First-principles data

Ga5AlP6 (space group Cm, monoclinic), (001) plane strained biaxially by -2%
functional: PBEsol
theoretical band gap: 1.25 eV

KLiH2Te2 (space group Pm)
functional: r2SCANh
theoretical band gap: 3.25 eV

TiAsCl (space group P3m1), +3% biaxial strain in the (0001) plane
functional: GW (G0W0@PBE)
theoretical band gap: 1.22 eV

ordered Sn0.5Ge0.5O2 (space group Cmmm, orthorhombic), +1.5% [100] uniaxial strain
functional: HSE06@PBE
theoretical band gap: 2.25 eV